First-principles data

* SnB2TiO6 (space group R-3): HSE06 computed band gap 3.3 eV